Within GGA-PBEsol, a SrTiO3/BaTiO3 superlattice (perovskite structure, (111) orientation) (2 and 2 cation planes in turn, stress-free, space group Cm, pseudocubic axes a ≤ b ≤ c, single domain at 0 K and fixed strain) (remark: the same calculation in r2SCAN+rVV10 missed its lab check; seems to include a switch that may be irreversible; the cell is polar, so this may be a frozen ferroelectric's response; omits the quantum motion that keeps real SrTiO3 non-polar) is found to have an out-of-plane ε_r between E = ±1 MV/cm of 402, a polarization induced by 1 MV/cm (normal to the layers, in the stiffer sense) of 27.54 μC/cm², an energy density stored at 1 MV/cm (normal to the layers, in the stiffer sense) of 6.28 J/cm³, a polarization induced by 1 MV/cm (normal to the layers, in the softer sense) of 43.45 μC/cm² and an energy density stored at 1 MV/cm (normal to the layers, in the softer sense) of 6.35 J/cm³.

Within ωB97M-V//ωB97X-D3(BJ), the CHI2 + I channel of gas-phase CHI3 dissociation (remark: not checked against measurements) is found to have a dissociation energy at 0 K of 1.84 eV.